Computed values

We ran hybrid DFT (HSE06) on Pd6AuAg [P4/mmm] and found that its DOS within ~0.4 eV of EF is 0.753 states/eV per atom.
When AsBi₃Se₂ [C2/c, #15] is calculated with DFT (r2SCAN), the DOS within ~0.4 eV of EF is 0.504 states/eV per atom.
When LaZr7Si4 [Imma] (far pair) is calculated with DFT (LDA), the DOS within ~0.4 eV of EF is 0.780 states/eV per atom.
We ran DFT (PBEsol) on a neutral Pt-on-Pd antisite (next to 2 Mg, 8 Pd and 2 Pt) in Mg2Pt3Pd8 [P-1] (26-atom cell) and found that its DOS within ~0.4 eV of EF is 1.074 states/eV per atom.
We ran DFT (r2SCAN) on neutral antisite W on the Mo sublattice (W_Mo) (next to 4 Mo and 4 W) in Mo₃NbW₂ [Cmmm, #65] (36-atom host supercell) and found that its DOS within ~0.4 eV of EF is 0.440 states/eV per atom.
When Ag3Sb [Pmmn] is calculated with DFT (PBEsol), the DOS within ~0.4 eV of EF is 0.247 states/eV per atom.
We ran r²SCAN+SOC on AuLa₂Pd₄Sb₃ [C222, #21] and found that its DOS within ~0.4 eV of EF is 0.424 states/eV per atom.
We ran hybrid DFT (HSE06) on a neutral vanadium monovacancy (v_V) (next to 8 V) in MoV₃ [Fm-3m, #225] (32-atom host supercell) and found that its DOS within ~0.4 eV of EF is 1.009 states/eV per atom.
When a Cd substitutional on Mg (Cd_Mg) in MgRhZn [I4mm, #107] (site fraction 1/9) is calculated with DFT (r2SCAN), the DOS within ~0.4 eV of EF is 0.272 states/eV per atom.
When an Al substitutional on Si (Al_Si) (5-fold site) in La₂Rh₄Si₃Ti [C222, #21] (site fraction 1/9) is calculated with DFT (PBEsol), the DOS within ~0.4 eV of EF is 0.688 states/eV per atom.
When NbSiY [P4/nmm, #129] is calculated with GAM, the DOS within ~0.4 eV of EF is 0.801 states/eV per atom.
When Si substituting for Ge in Mn3SnGe2 [P6/mmm] (1 in 12) is calculated with DFT (PBEsol), the DOS within ~0.4 eV of EF is 0.625 states/eV per atom, the DOS spin polarization near EF is -4.64 %, the M_tot per cell is 33.66 Bohr magnetons and the largest local spin magnetic moment μ_spin is 2.000 Bohr magnetons.
When a neutral Pd monovacancy (V_Pd) in NbPdTiZn [P4mm, #99] (32-atom host supercell) is calculated with HISS, the DOS within ~0.4 eV of EF is 0.518 states/eV per atom.
We ran DFT (r2SCAN) on a Zr substitutional on W (Zr_W) in tungsten diphosphide (WP₂) [Cmc2₁, #36] (site fraction 1/12) and found that its DOS within ~0.4 eV of EF is 0.185 states/eV per atom.
We ran DFT (PBEsol) on Al₃Sc₁₂Zr [P4/mmm, #123] and found that its DOS within ~0.4 eV of EF is 1.277 states/eV per atom.
We ran r²SCAN+SOC on Mo₂NbTaW₄ [P-4m2, #115] and found that its DOS within ~0.4 eV of EF is 0.413 states/eV per atom.
We ran r²SCAN+SOC on a Sb substitutional on As (Sb_As) in As₄SSc₅ [I4/m, #87] (site fraction 1/16) and found that its DOS within ~0.4 eV of EF is 0.242 states/eV per atom.
When Sn substituting for Al (site 1 of 3) in Sr2MgIn3Al4 [P-4m2] (1 in 16) is calculated with TM, the DOS within ~0.4 eV of EF is 0.291 states/eV per atom.
We ran MS0 on Ge₃La₂SnZn₄ [P-4m2, #115] and found that its DOS within ~0.4 eV of EF is 0.391 states/eV per atom.
When In5N2As3 [Cm] is calculated with hybrid DFT (HSE06), the DOS within ~0.4 eV of EF is 0.025 states/eV per atom.
When a Si substitutional on Al (Si_Al) (site 2 of 3) in Al₆Ga₂Sr [P4/mmm, #123] (site fraction 1/24) is calculated with WC, the DOS within ~0.4 eV of EF is 0.440 states/eV per atom.
When a neutral H interstitial in Ti3TaAl4 [C2/m] (32-atom cell) is calculated with optB88-vdW, the DOS within ~0.4 eV of EF is 0.702 states/eV per atom.
When a neutral Nb-on-Rh antisite in NbRhCo2 [P4/mmm] (32-atom cell) is calculated with optB86b-vdW, the DOS within ~0.4 eV of EF is 0.964 states/eV per atom.
We ran r²SCAN+rVV10 on a Hg substitutional on Al (Hg_Al) (3-fold site) in Al₃Ir [P6₃/mmc, #194] (1.85% Hg doping) and found that its DOS within ~0.4 eV of EF is 0.178 states/eV per atom.
We ran DFT (PBEsol) on a neutral Ba vacancy in Ba2Pd6SiP [R-3m] (30-atom cell) and found that its DOS within ~0.4 eV of EF is 0.354 states/eV per atom.
We ran DFT (r2SCAN) on Cr substituting for Ti in corundum-type Ti2O3 [R-3c] (25% Cr) (remark: doubtful: the cells may be in different spin or electronic states, so their differences needn't come from the stated change) and found that its DOS within ~0.4 eV of EF is 0.482 states/eV per atom.
We ran hybrid DFT (HSE06) on the neutral Li interstitial (Liᵢ) in AsPSc₂ [P4/mmm, #123] (32-atom host supercell) and found that its DOS within ~0.4 eV of EF is 0.114 states/eV per atom.
When Sc4BiTeSe2 [I-4m2] is calculated with DFT (LDA), the DOS within ~0.4 eV of EF is 0.633 states/eV per atom.
When a Cu substitutional on Ni (Cu_Ni) (site 2 of 4) in Ni₄PdPt₃ [P4mm, #99] (6.25% Cu doping) is calculated with DFT (PBEsol), the DOS within ~0.4 eV of EF is 1.475 states/eV per atom, the DOS spin polarization near EF is -37.54 %, the M_tot per cell is 15.71 Bohr magnetons and the largest local spin magnetic moment μ_spin is 0.828 Bohr magnetons.
We ran hybrid DFT (HSE06) on a neutral Mo monovacancy (V_Mo) in Mo₃W [Pm-3n, #223] (32-atom host supercell) and found that its DOS within ~0.4 eV of EF is 0.472 states/eV per atom.
When AuBa₂Sb [P4/mmm, #123] is calculated with r²SCAN+SOC, the DOS within ~0.4 eV of EF is 0.337 states/eV per atom.
We ran DFT (PBEsol) on a S substitutional on N (S_N) in B₂Ir₂LaN [I4/mmm, #139] (site fraction 1/5) and found that its DOS within ~0.4 eV of EF is 0.172 states/eV per atom.